HSE12s gives a CrRh5(10-10) slab [P-62m] (16.0 Å slab) (remark: doubtful: it includes the strain energy of another functional's geometry) a surface energy of 2.51 J/m2. HISS predicts that a silver indium selenide(100) slab [Pna2_1] (7.3 Å slab) has an ionization potential of 6.56 eV. rev-vdW-DF2 predicts that Li substituting for Mg in antiperovskite MgCo3C [Pm-3m] (1 in 8) has a density of states within about 0.4 eV of the Fermi level of 0.947 states/eV per atom, a spin polarisation near the Fermi level of -28.69 % and a largest spin moment on one atom of 0.434 μB. HISS predicts that silver at the copper position (AgCu) in CdCu2GeSe2Te2 [Fmm2] (x_Ag = 25%) has a density of states within about 0.4 eV of the Fermi level of 0.003 states/eV per atom. HSE gives a neutral lanthanum self-interstitial (La_{i}) in La3Pt4Zn4 [C2/m] (supercell size: 33 atoms) a density of states within about 0.4 eV of the Fermi level of 0.447 states/eV per atom. HSE gives the (100) surface of Sn3O4 [Pbam] (7.3 Å film) a theoretical smallest direct gap of 1.728 eV. HSE gives a neutral missing tellurium atom (VTe) (next to 1 Be) in BeCd4Te5 [Imm2] (supercell size: 30 atoms) a theoretical widest gap near the Fermi level of 1.835 eV and a theoretical gap between filled and empty levels of 1.835 eV. HSE gives a Li2MgO4Ti(100) slab [I-4m2] (6.0 Å slab) a mean distance to the nearest neighbour of 1.948 Å, a distance between the film's outermost nuclei of 4.599 Å and a shortest distance between two atoms of 1.818 Å. HSE predicts that a barium hexafluorosilicate(11-20) slab [R-3m] (3.6 Å slab) has an ionization potential of 9.99 eV. HSEsol predicts that a Fe2Pt3(100) slab [Fdd2] (6.9 Å slab) (remark: doubtful: it includes the strain energy of another functional's geometry) has a surface energy of 1.73 J/m2. HSE predicts that a GeMnSc(10-10) slab [P-62m] (11.3 Å slab) has a magnetic moment of 1.25 μB/atom. SG4 gives a neutral oxygen interstitial (O_{i}) in Hf3Pd4 [R-3] (supercell size: 28 atoms) a density of states within about 0.4 eV of the Fermi level of 0.616 states/eV per atom. GGA-PBEsol predicts that a neutral missing oxygen atom (VO) (site 2 of 3) in As2BaGeO8 [C2/m] (36-atom cell, chemical potentials of the pure elements) (remark: doubtful: two programs disagree under PBEsol) has a formation energy of 2.09 eV. MACE-MPA-0 (machine-learned potential) predicts that Co7Ru5 [P3m1] has an elastic constant C44 of 99.86 GPa and a Poisson's ratio (Hill average) of 0.274. HSE predicts that a GeIn2STe2(11-20) slab [P3m1] (4.1 Å slab) has a theoretical smallest direct gap of 1.200 eV. GGA-PBEsol predicts that zirconium at the vanadium position (Zr_{V}) in NiV3 [Pm-3n] (1 of 24 replaced) has a density of states within about 0.4 eV of the Fermi level of 1.275 states/eV per atom. r2SCAN+rVV10 predicts that Mo3PdRh5Zr9 [P312] (pair in the far arrangement) has a density of states within about 0.4 eV of the Fermi level of 0.566 states/eV per atom. MGGAC gives Tl2CdGeS4 [I-42m] a hole mass (harmonic mean over directions) of 0.814 m_e. GGA-PBEsol predicts that AgIn5Sb [I4mm] has a lattice constant a of 3.292 Å, a lattice constant c of 31.30 Å, a density of 7.867 g/cm³, a mean distance to the nearest neighbour of 3.158 Å and a shortest distance between two atoms of 2.975 Å. rev-vdW-DF2 gives a neutral missing aluminum atom (VAl) in Al3GeIrSnY3 [P3] (27-atom cell, chemical potentials of the pure elements) (remark: doubtful: it includes the strain energy of another functional's geometry) a formation energy of 1.93 eV. HISS predicts that a Mo2V9(110) slab [C2/m] (7.9 Å slab) has a work function of 4.19 eV. r²SCAN predicts that F substituting for O (site 2 of 2) in TiSn2O6 [P42/mnm] (1 in 24) has a substitution energy of -0.13 eV. SevenNet-l3i5 (machine-learned potential) gives NOSc2 [C2/c] (remark: without LO-TO splitting) a highest zone-center phonon of 489 cm-1. rev-vdW-DF2 gives AlCuGaHf [Pmmm] a density of states within about 0.4 eV of the Fermi level of 0.355 states/eV per atom. PET-MAD-S 1.6 (machine-learned potential) predicts that FSeTl3 [P2_1/m] has a lowest optical phonon at the zone centre (negative if imaginary) of 16.73 cm⁻¹. LDA predicts that Ti4AlN3 [P63/mmc] has a formation energy of -1.84 eV/atom. LDA predicts that a Mo5NbW6(001) slab [Immm] (20.1 Å slab) (remark: doubtful) has a density of states within about 0.2 eV of the Fermi level of 0.616 states/eV per atom. r²SCAN predicts that Ga2Ti [I4_1/amd] has a density of states within about 0.4 eV of the Fermi level of 0.382 states/eV per atom. HISS predicts that AgCr4Se8Zn [F-43m] has a theoretical band gap of 0.00 eV. r²SCAN gives Zr substituting for Hf in HfSb [P213] (1 in 16) a lattice constant a of 5.615 Å, a mean distance from the doped site to its 13 nearest neighbours of 3.218 Å and a change in volume per atom of 0.217 %. rev-vdW-DF2 predicts that NbPtSe4Sn2Te4 [P2/m] has a density of states within about 0.4 eV of the Fermi level of 0.566 states/eV per atom. vdW-DF3-opt1 predicts that Nb5Ge3 [Fmmm] has a density of states within about 0.4 eV of the Fermi level of 0.456 states/eV per atom.